Computed values

According to DFT (PBEsol), V3Al (space group P4/mmm) has a formation energy of -0.11 eV/atom.

According to DFT (r2SCAN), trigonal BiPbTe<sub>3</sub> (space group P-31m) (remark: doubtful: it includes the strain energy of another functional's geometry) has a formation energy of -0.12 eV/atom.